(0001) face of β-Si3N4 bearing 6.0 NH2 and 6.0 NH per 100 Å², reaction N-H* + SiH2Cl2 → N-SiHCl2* + H2 (first ligand exchange), 1.50 nm² supercell by HSE06-D3(BJ)//r2SCAN+rVV10 => calculated E_LUMO − E_HOMO of the thin slab before the step (surface states counted) 4.14 eV, top of the slab's occupied states referenced to vacuum before the step -4.87 eV, slab LUMO energy relative to vacuum before the reaction step -0.73 eV
hydrolytic Ge–Ge scission of Ge(SiH3)2(OH)-GeH3, a cluster model for SiGe, in water, pure water, 3 explicit water molecules added, direct adduct-free alternative to the lowest pathway identified by ωB97M-V/C-PCM//B3LYP-D4 (remark: this method missed its lab check; the vibrations don't confirm a saddle; ωB97M-V's barriers for Ge and SiGe are far above those from measured etch rates) => effective activation Gibbs energy at 25 °C (maximum rise above the lowest preceding minimum, reactants included) 149.9 kJ/mol
Sr2Pd in Pnma, r2SCAN structure, axes b < a < c by LAK + Boltzmann transport with a constant relaxation time (remark: the same calculation in r2SCAN missed its lab check on Hall coefficients for a constant mean free path) => normal Hall coefficient at 295 K (low field along a, negative for n-type conduction) -1.74 ×10⁻¹⁰ m³/C, ordinary Hall coefficient for B ∥ b and ωcτ ≪ 1 at 295 K (RH < 0 for electrons) -4.59 ×10⁻¹⁰ m³/C, low-field ordinary RH (295 K, H ∥ c) -9.82 ×10⁻¹⁰ m³/C, ordinary Hall coefficient R0 in the weak-field limit at 295 K, averaged over directions (negative for electron-like carriers) -5.38 ×10⁻¹⁰ m³/C
HBr* dissociation to Br* and H* on the W(110) surface by rev-vdW-DF2 (remark: the saddle is mainly another motion than the bond's breaking) => breaking Br-H bond distance at the TS 1.53 Å, ν_imag of the transition state (magnitude, slab frozen) 177 cm-1, net adsorbate charge at the transition state from Bader analysis -0.09 e, ΔE_ZPE‡ for the forward reaction -0.04 eV
bare bixbyite Y2O3(111), reaction Y* + 3 HCl(g) + NH3(g) → Y vacancy holding 3 H + YCl3(NH3)(g) at a top Y atom (originally bonded to 5 O), 1.94 nm² cell by r2SCAN+rVV10 (remark: not checked against measurements) => overall ΔE per removed atom -1.73 eV
anatase-phase TiO2 in which 1 Y and 1 P replace Ti atoms in a cell of 8 formula units, lowest-energy arrangement identified, unstressed, Cm, a ≤ b in the ideal anatase setting by PBEsol on r2SCAN+rVV10 geometries (remark: this method missed its lab check; the anatase cell is partly reconstructed) => ε∞,aa 5.97, clamped-ion permittivity along the b axis 5.87, high-frequency relative permittivity parallel to the c axis 5.10
amorphous In-Ga-Zn oxide (In:Ga:Zn = 1:1:4), H atom (of a hydroxyl; nearest O at 0.987 and 1.90 Å; its O has Zn at 2.05 Å (which has 4 O), Zn at 2.05 Å (4 O), Zn at 2.15 Å (4 O)) at interstitial H (charge +1; as a hydroxyl; nearest metals Zn at 2.5 Å, Zn at 2.5 Å, Zn at 2.6 Å, Zn at 2.7 Å and Ga at 3.2 Å) by LAK on r2SCAN geometries (remark: such values missed their lab check, which had only other elements; a learned potential made the glass) => ²H C_Q 0.231 MHz, ηQ 0.02
polar orthorhombic (Pca21) Hf0.5Zr0.5O2 with Ce on 3.12% of the cation sites, stress-free, one quasi-random Zr16Hf15CeO64 cell, uniform polarization reversal through the tetragonal structure by r2SCAN+rVV10 => mean anion shift relative to the cation sublattice 0.567 Å, average effective charge carried by an anion during switching -1.96 e
single Ir atom on freestanding pristine monolayer GaS by HSE06+rVV10 on r2SCAN+rVV10 geometries (remark: the same calculation in r2SCAN+rVV10 missed its lab check) => binding energy at the global-minimum site with respect to the free atom, positive if bound 5.52 eV, transition-state energy relative to the isolated atom, for passage through the sheet -2.76 eV
bare Ir(111), Hf atom (bonded to 4 I, and to 4 Ir of the surface) of intact adsorbed HfI4, coverage 0.98 per nm² by RPBE ΔSCF on r2SCAN+rVV10 geometries (remark: its lab check passed, but had no case like this; partly dissociated, with a bond stretched by over 18%; its calibration, in a metal, may not carry over; at best metastable, as a reacted form is lower; less sure for a transition metal in a compound) => Hf 4f7/2 binding energy (referenced to the Fermi level, calibrated to one measured line) 15.36 eV
gas-phase reaction Al(dmap)Cl2 → AlHCl2 + CH3N(CH3)CH2C(CH3)O, dmap: 1-dimethylamino-2-propoxide by transition-state theory on ωB97M(2)//PBE0-D3(BJ) with Lindemann falloff (remark: the same calculation in ωB97M-V missed its lab check on main-group rates; the saddle lies below the separated products) => lg(k/s⁻¹) at 300 °C in 100 Pa of N2 -9.6
monoclinic HfO2 in No. 14, vacancy–F complex (V(O)–F(O)), lowest-energy configuration for each charge state by r2SCAN (remark: the pair may not be bound; not checked against measurements) => relaxation volume (charge state +2, electron reservoir at the VBM) -1.9 Å³, ΔV_rel (q = +2, EF = EC) -0.1 Å³